Si-H scission in the SiGe cluster model SiH<sub>2</sub>(GeH<sub>3</sub>)-H by H2O, assisted by H<sub>3</sub>PO<sub>4</sub>, in water, direct reaction in 1 M etchant without forming an adduct, 3 extra explicit solvent waters | r²SCAN-D4/SMD//B3LYP-D4 (remark: this method missed its lab check) | Gibbs energy barrier at 25 °C (largest rise from the reactants or any minimum reached first): 119.4 kJ/mol | log10 of the Eyring rate per bond in s⁻¹ (25 °C, 1 mol/L of etchant): -8.1
water attack on cluster-modeled GeO<sub>2</sub> (Ge(OH)<sub>3</sub>-OGe(OH)<sub>3</sub>) with Ge-O bond rupture in aqueous solution, neat H₂O, associative path, 4 added explicit H₂O | PBE0-D3(BJ)/SMD//B3LYP-D4 (remark: this method missed its lab check) | Gibbs energy barrier at 25 °C (largest rise from the reactants or any minimum reached first): 48.3 kJ/mol | log10 of the Eyring rate per bond in s⁻¹ (25 °C, in pure water): 4.3